Computed values

water-induced rupture of the Ge–Ge bond in the model germanium cluster GeH(GeH₃)₂-GeH₃ with the aid of H₃PO₄ in aqueous medium, 3 further explicit waters, etchant at 1 mol/L, direct path with no adduct by ωB97M-V/SMD//B3LYP-D4 (remark: this method missed its lab check; rough, as its top isn't a saddle; ωB97M-V's barriers for Ge and SiGe are far above those from measured etch rates) → Gibbs energy barrier at 25 °C (largest rise from the reactants or any minimum reached first) 181.4 kJ/mol, log10 of the Eyring rate per bond in s⁻¹ (25 °C, 1 mol/L of etchant) -19.0, log10 of the second-order Eyring rate constant per bond in L mol⁻¹ s⁻¹ (25 °C, dilute limit) -19.0
the aqueous cleavage of the Zr-O bond of Zr(OH)3-OZr(OH)3 (a cluster model of ZrO2) by H3PO4, 3 further explicit waters, etchant at 1 mol/L, a path on which the metal first binds the new group by ωB97M-V/SMD//B3LYP-D4 (remark: this method missed its lab check; the metal has fewer neighbors than in many solids, so may react far more easily than its film; the metal may hold too few waters; ωB97M-V's barriers on metals are below measured ones; forms with a further bridge, which can be much lower, were left out) → Gibbs energy barrier at 25 °C (largest rise from the reactants or any minimum reached first, even off the path) 54.5 kJ/mol, log10 of the Eyring rate per bond in s⁻¹ (25 °C, 1 mol/L of etchant) 3.2
Ge–Si bond cleavage in GeH₃-SiH₃ (SiGe cluster model) by HF₂⁻ and NH₄⁺ in aqueous solution, 3 further explicit waters, etchant at 1 mol/L, its parts already together, direct path with no adduct by LC-ωPBE-D3(BJ)/SMD//B3LYP-D4 (remark: this method missed its lab check; ωB97M-V's barriers for Ge and SiGe are far above those from measured etch rates) → Gibbs energy barrier at 25 °C (largest rise from the reactants or any minimum reached first) 172.0 kJ/mol, log10 of the Eyring rate per bond in s⁻¹ (25 °C, 1 mol/L of preassociated etchant) -17.3
the aqueous cleavage of the Si-O bond of Si(OH)3-OC(O)CH3 (a cluster model of deposited SiO2) by OH⁻, 3 further explicit waters, etchant at 1 mol/L, associative path by LC-ωPBE-D3(BJ)/SMD//B3LYP-D4 (remark: this method missed its lab check) → Gibbs energy barrier at 25 °C (largest rise from the reactants or any minimum reached first) 51.1 kJ/mol, log10 of the Eyring rate per bond in s⁻¹ (25 °C, 1 mol/L of etchant) 3.8
HF-induced splitting of Y(OH)₂(H₂O)-OY(OH)₂(H₂O) (Y₂O₃ model cluster) at its Y–O bond with H₃O⁺ as co-reactant under aqueous conditions, 3 further explicit waters, etchant at 1 mol/L, its parts already together, an alternative to the lowest path found, a path on which the metal first binds the new group by ωB97M-V/SMD//B3LYP-D4 (remark: this method missed its lab check; the metal has fewer neighbors than in many solids, so may react far more easily than its film; the metal may hold too few waters; ωB97M-V's barriers on metals are below measured ones; forms with a further bridge, which can be much lower, were left out) → Gibbs energy barrier at 25 °C (largest rise from the reactants or any minimum reached first) 47.0 kJ/mol
the aqueous cleavage of the Si-N bond of Si(NH2)3-NH2 (a cluster model of silicon nitride) by H3PO4, 4 further explicit waters, etchant at 1 mol/L, an alternative to the lowest path found, associative path by ωB97M-V/SMD//B3LYP-D4 (remark: this method missed its lab check; rough, as a constrained structure stands in for a saddle; ωB97M-V's Si-N barriers are far below those from measured etch rates) → Gibbs energy barrier at 25 °C (largest rise from the reactants or any minimum reached first) 49.6 kJ/mol
aqueous Si(OSiH₃)F₂-OSiH₃ + H₃PO₄ reaction (Si–O cleavage, SiO₂ cluster model), 4 further explicit waters, etchant at 1 mol/L, associative path by PBE0-D3(BJ)/SMD//B3LYP-D4 (remark: this method missed its lab check) → Gibbs energy barrier at 25 °C (largest rise from the reactants or any minimum reached first) 56.4 kJ/mol, log10 of the Eyring rate per bond in s⁻¹ (25 °C, 1 mol/L of etchant) 2.9
HF₂⁻-mediated V–O bond scission in the V₂O₅ model cluster VO(OH)₂-OVO(OH)₂ in water, 3 further explicit waters, etchant at 1 mol/L, a path on which the metal first binds the new group by r²SCAN-D4/SMD//B3LYP-D4 (remark: this method missed its lab check; the metal has fewer neighbors than in many solids, so may react far more easily than its film; the metal may hold too few waters; ωB97M-V's barriers on metals are below measured ones; forms with a further bridge, which can be much lower, were left out) → Gibbs energy barrier at 25 °C (largest rise from the reactants or any minimum reached first) 32.5 kJ/mol, log10 of the Eyring rate per bond in s⁻¹ (25 °C, 1 mol/L of etchant) 7.1
the aqueous cleavage of the Si-O bond of Si(OH)3-OC(O)CH3 (a cluster model of deposited SiO2) by F⁻, 3 further explicit waters, etchant at 1 mol/L, associative path by ωB97M-V/C-PCM//B3LYP-D4 (remark: this method missed its lab check) → Gibbs energy barrier at 25 °C (largest rise from the reactants or any minimum reached first) 24.2 kJ/mol, log10 of the Eyring rate per bond in s⁻¹ (25 °C, 1 mol/L of etchant) 8.6
F⁻-mediated aqueous cleavage, with NH₄⁺, of the Si-Si bond of SiH(OH)-Si on a cage edge, in a ten-atom silicon cluster model capped with H mimicking a (100) face, 3 further explicit waters, etchant at 1 mol/L, its parts already together, associative path by PBE0-D3(BJ)/SMD//B3LYP-D4 (remark: this method missed its lab check; B3LYP-D4 and ωB97M-V disagree, so the saddle may be misplaced) → Gibbs energy barrier at 25 °C (largest rise from the reactants or any minimum reached first) 49.3 kJ/mol, log10 of the Eyring rate per bond in s⁻¹ (25 °C, 1 mol/L of preassociated etchant) 4.2
the aqueous cleavage of the Si-Ge bond of Si(OH)2-Ge on an edge of a ten-atom cage cut from silicon and capped with H, as on a (100) face, with Si elsewhere (a cluster model of SiGe) by HF, 3 further explicit waters, etchant at 1 mol/L, an alternative to the lowest path found, associative path by PBE0-D3(BJ)/SMD//B3LYP-D4 (remark: this method missed its lab check; ωB97M-V's barriers for Ge and SiGe are far above those from measured etch rates) → Gibbs energy barrier at 25 °C (largest rise from the reactants or any minimum reached first) 66.8 kJ/mol
Si–N hydrolysis at SiF₂-NH in cyclic SiF₂NH(SiH₂NH)₂ (silicon nitride cluster model, aq, H₃PO₄-assisted), 3 further explicit waters, etchant at 1 mol/L, an alternative to the lowest path found, associative path by ωB97M-V/SMD//B3LYP-D4 (remark: this method missed its lab check; the vibrations don't confirm a saddle; ωB97M-V's Si-N barriers are far below those from measured etch rates) → Gibbs energy barrier at 25 °C (largest rise from the reactants or any minimum reached first) 77.0 kJ/mol
aqueous oxidation of the Ge-H bond of GeH₂(SiH₃)-H (a SiGe cluster model) by H₂O₂ with NH₃, 3 further explicit waters, etchant at 1 mol/L, its parts already together, one-step oxidation by PBE0-D3(BJ)/SMD//B3LYP-D4 (remark: this method missed its lab check; B3LYP-D4 and ωB97M-V disagree, so the saddle may be misplaced; ωB97M-V's barriers for Ge and SiGe are far above those from measured etch rates) → Gibbs energy barrier at 25 °C (largest rise from the reactants or any minimum reached first) 132.9 kJ/mol, log10 of the Eyring rate per bond in s⁻¹ (25 °C, 1 mol/L of preassociated etchant) -10.5
aqueous cleavage of the Si-O bond of Si(OH)3-OPO(OH)2 (a cluster model of phosphosilicate glass) by OH⁻ with N(CH3)4⁺, 3 further explicit waters, etchant at 1 mol/L, its parts already together, associative path by r²SCAN-D4/SMD//B3LYP-D4 (remark: this method missed its lab check) → Gibbs energy barrier at 25 °C (largest rise from the reactants or any minimum reached first) 52.1 kJ/mol, log10 of the Eyring rate per bond in s⁻¹ (25 °C, 1 mol/L of preassociated etchant) 3.7
Ge-Si bond oxidation by H₂O₂ + NH₃ in water (SiGe, cluster model GeH(SiH₃)(OH)-SiH₃), 3 further explicit waters, etchant at 1 mol/L, its parts already together, multistep oxidation by LC-ωPBE-D3(BJ)/SMD//B3LYP-D4 (remark: this method missed its lab check; ωB97M-V's barriers for Ge and SiGe are far above those from measured etch rates) → Gibbs energy barrier at 25 °C (largest rise from the reactants or any minimum reached first) 97.6 kJ/mol, log10 of the Eyring rate per bond in s⁻¹ (25 °C, 1 mol/L of preassociated etchant) -4.3
Si-O bond cleavage in the Si(OH)₃-OC(O)CH₃ cluster model of deposited SiO₂ by HF in aqueous solution, 3 further explicit waters, etchant at 1 mol/L, associative path by ωB97M-V/SMD//B3LYP-D4 (remark: this method missed its lab check) → Gibbs energy barrier at 25 °C (largest rise from the reactants or any minimum reached first) 39.1 kJ/mol, log10 of the Eyring rate per bond in s⁻¹ (25 °C, 1 mol/L of etchant) 5.9, log10 of the second-order Eyring rate constant per bond in L mol⁻¹ s⁻¹ (25 °C, dilute limit) 5.9
H₃O⁺-mediated Si–N hydrolysis in the SiN_x cluster model Si(NHSiH₃)F₂-NHSiH₃ in aqueous acid, 3 further explicit waters, etchant at 1 mol/L, a second alternative to the lowest path found, associative path by ωB97M-V/C-PCM//B3LYP-D4 (remark: this method missed its lab check; ωB97M-V's Si-N barriers are far below those from measured etch rates) → Gibbs energy barrier at 25 °C (largest rise from the reactants or any minimum reached first) 67.7 kJ/mol
Si(OH)₃-OSi(CH₃)₃ (a model compound for silanized oxides or low-k films) undergoing Si–O cleavage by HF₂⁻ in aqueous medium, 3 further explicit waters, etchant at 1 mol/L, associative path by ωB97M-V/C-PCM//B3LYP-D4 (remark: this method missed its lab check) → Gibbs energy barrier at 25 °C (largest rise from the reactants or any minimum reached first) 91.3 kJ/mol, log10 of the Eyring rate per bond in s⁻¹ (25 °C, 1 mol/L of etchant) -3.2
aqueous F⁻-assisted H₂O₂ oxidation of the Si-Si bond of SiF₃-SiH₃, a cluster model for silicon, 3 further explicit waters, etchant at 1 mol/L, its parts already together, multistep oxidation by PBE0-D3(BJ)/SMD//B3LYP-D4 (remark: this method missed its lab check) → Gibbs energy barrier at 25 °C (largest rise from the reactants or any minimum reached first) 52.3 kJ/mol, log10 of the Eyring rate per bond in s⁻¹ (25 °C, 1 mol/L of preassociated etchant) 3.6
water attack on cluster-modeled GeO₂ (Ge(OGeH₃)₂(OH)-OGeH₃) with Ge-O bond rupture in aqueous solution, 3 further explicit waters, in pure water, an alternative to the lowest path found, associative path by ωB97M-V/C-PCM//B3LYP-D4 (remark: this method missed its lab check) → Gibbs energy barrier at 25 °C (largest rise from the reactants or any minimum reached first) 66.5 kJ/mol
HF₂⁻-mediated Sc–N bond scission in the ScN model cluster ScCl₂(H₂O)-NHSc(OH)₂(H₂O) in water, 3 further explicit waters, etchant at 1 mol/L, a path on which the metal first binds the new group by ωB97M-V/C-PCM//B3LYP-D4 (remark: this method missed its lab check; rough, as its top isn't a saddle; the metal has fewer neighbors than in many solids, so may react far more easily than its film; the metal may hold too few waters; ωB97M-V's barriers on metals are below measured ones; forms with a further bridge, which can be much lower, were left out) → Gibbs energy barrier at 25 °C (largest rise from the reactants or any minimum reached first) 61.9 kJ/mol, log10 of the Eyring rate per bond in s⁻¹ (25 °C, 1 mol/L of etchant) 1.9
the aqueous cleavage of the Si-Si bond of SiH(SiH3)(OH)-SiH3 (a cluster model of silicon) by HF2⁻ with NH4⁺, 3 further explicit waters, etchant at 1 mol/L, its parts already together, an alternative to the lowest path found, associative path by r²SCAN-D4/SMD//B3LYP-D4 (remark: this method missed its lab check) → Gibbs energy barrier at 25 °C (largest rise from the reactants or any minimum reached first) 81.2 kJ/mol
oxidation by aqueous H₂O₂ of the Si–Si bond in silicon modeled as a Si(SiH₃)(OH)₂–SiH₃ cluster, 4 further explicit waters, etchant at 1 mol/L, an alternative to the lowest path found, multistep oxidation by ωB97M-V/C-PCM//B3LYP-D4 (remark: this method missed its lab check) → Gibbs energy barrier at 25 °C (largest rise from the reactants or any minimum reached first) 106.7 kJ/mol
Ge–Si bond cleavage in GeH(SiH₃)(OH)-SiH₃ (SiGe cluster model) by OH⁻ and N(CH₃)₄⁺ in aqueous solution, 3 further explicit waters, etchant at 1 mol/L, its parts already together, an alternative to the lowest path found, associative path by ωB97M-V/C-PCM//B3LYP-D4 (remark: this method missed its lab check; the vibrations don't confirm a saddle; ωB97M-V's barriers for Ge and SiGe are far above those from measured etch rates) → Gibbs energy barrier at 25 °C (largest rise from the reactants or any minimum reached first) 78.6 kJ/mol
Si–Cl bond-breaking reaction of Si(SiH₃)₃–Cl, a cluster model for Si following halogen-based etching, with OH⁻(aq), 2 further explicit waters, etchant at 1 mol/L, direct path with no adduct by ωB97M-V/SMD//B3LYP-D4 (remark: this method missed its lab check; rough, as its top isn't a saddle) → Gibbs energy barrier at 25 °C (largest rise from the reactants or any minimum reached first) 32.7 kJ/mol, log10 of the Eyring rate per bond in s⁻¹ (25 °C, 1 mol/L of etchant) 7.1, log10 of the second-order Eyring rate constant per bond in L mol⁻¹ s⁻¹ (25 °C, dilute limit) 7.1
the aqueous cleavage of the B-O bond of B(OH)2-OSi(OH)3 (a cluster model of borosilicate glass) by F⁻, 1 further explicit water, etchant at 1 mol/L, associative path by LC-ωPBE-D3(BJ)/SMD//B3LYP-D4 (remark: this method missed its lab check; with so few waters the barrier may be far off) → Gibbs energy barrier at 25 °C (largest rise from the reactants or any minimum reached first) 84.3 kJ/mol, log10 of the Eyring rate per bond in s⁻¹ (25 °C, 1 mol/L of etchant) -2.0
Si–O bond-breaking reaction of H₃PO₄ with the tin silicate cluster SiF₃-OSn(OH)₃ in water, 3 further explicit waters, etchant at 1 mol/L, an alternative to the lowest path found, associative path by PBE0-D3(BJ)/SMD//B3LYP-D4 (remark: this method missed its lab check; the metal has fewer neighbors than in many solids, so may react far more easily than its film; the metal may hold too few waters; forms with a further bridge, which can be much lower, were left out) → Gibbs energy barrier at 25 °C (largest rise from the reactants or any minimum reached first) 56.0 kJ/mol
the aqueous oxidation of the Si-B bond of SiH2(OH)-BH3⁻ (a cluster model of boron-doped silicon) by H2O2, 3 further explicit waters, etchant at 1 mol/L, an alternative to the lowest path found, multistep oxidation by r²SCAN-D4/SMD//B3LYP-D4 (remark: this method missed its lab check) → Gibbs energy barrier at 25 °C (largest rise from the reactants or any minimum reached first) 114.4 kJ/mol
cleavage of the Si–N bond of the silicon nitride cluster model SiF₃-NHSi(NH₂)₃ by H₃PO₄ in aqueous solution, 3 further explicit waters, etchant at 1 mol/L, an alternative to the lowest path found, associative path by ωB97M-V/C-PCM//B3LYP-D4 (remark: this method missed its lab check; ωB97M-V's Si-N barriers are far below those from measured etch rates) → Gibbs energy barrier at 25 °C (largest rise from the reactants or any minimum reached first) 46.6 kJ/mol
aqueous cleavage of the Si-Si bond of Si(OH)3-SiH2PH2 (a cluster model of phosphorus-doped silicon) by HF, 3 further explicit waters, etchant at 1 mol/L, associative path by PBE0-D3(BJ)/SMD//B3LYP-D4 (remark: this method missed its lab check) → Gibbs energy barrier at 25 °C (largest rise from the reactants or any minimum reached first) 72.6 kJ/mol, log10 of the Eyring rate per bond in s⁻¹ (25 °C, 1 mol/L of etchant) 0.1
aqueous reaction Si(OH)₃-NH₂ + HF₂⁻ (Si–N scission, SiN_x cluster model), 4 further explicit waters, etchant at 1 mol/L, associative path by r²SCAN-D4/SMD//B3LYP-D4 (remark: this method missed its lab check; ωB97M-V's Si-N barriers are far below those from measured etch rates) → Gibbs energy barrier at 25 °C (largest rise from the reactants or any minimum reached first) 21.2 kJ/mol, log10 of the Eyring rate per bond in s⁻¹ (25 °C, 1 mol/L of etchant) 9.1
H₃O⁺-mediated hydrolytic cleavage of the Si–Si bond in the silicon model cluster Si(SiH₃)₃-SiH₃ in aqueous acid, 3 further explicit waters, etchant at 1 mol/L, dissociative path by r²SCAN-D4/SMD//B3LYP-D4 (remark: this method missed its lab check; probably too high, as the hydronium must stay beside the bond) → Gibbs energy barrier at 25 °C (largest rise from the reactants or any minimum reached first) 202.2 kJ/mol, log10 of the Eyring rate per bond in s⁻¹ (25 °C, 1 mol/L of etchant) -22.6